First-principles data

With transition-state theory on HSE06-D3(BJ)//r²SCAN+rVV10, we obtain for the reaction N-H* + MoCl5 → N-MoCl4* + HCl at a full inhibitor layer of CF3COOH (bound by CF3COOH + NH2* → C2O2F3* + NH3; 3.4 per nm²), less one molecule per cell, on amorphous Si3N4 with 4.3 NH2 and 4.3 NH per nm² (1.16 nm² cell, gas at 10 Pa) (remark: not checked against measurements; its edge-sharing tetrahedra may be unusually reactive; one patch of a glass that a learned potential made; the slab has a lower form; with estimated vibrations) an activation energy of the reaction from the adsorbed state, from the local Arrhenius slope at 400 °C of 1.35 eV, a log10 of the forward rate constant from the adsorbed state (s⁻¹) at 400 °C of 3.1, a log kb (base 10, backward reaction, s⁻¹) at 400 °C of 11.9 and a log10 of the reaction probability at 400 °C of -6.5.
Calculations on the reaction [C4H9O3P]H* + MoCl5 → [C4H9O3P]MoCl4* + HCl at a full inhibitor layer of butylphosphonic acid (bound by BuPO3H2 → PC4H10O3* + ½ H2; 5.4 per nm²) on bare Cu(111) (1.48 nm² cell, gas at 10 Pa) with transition-state theory on rev-vdW-DF2//r²SCAN+rVV10 (remark: not checked against measurements; from a constrained structure, not a true saddle; the adsorbed precursor is ionized, so this holds only at about one per cell; with estimated vibrations) yield an activation energy of the reaction from the adsorbed state, from the local Arrhenius slope at 400 °C of 3.76 eV and a log10 of the forward rate constant from the adsorbed state (s⁻¹) at 400 °C of -15.4.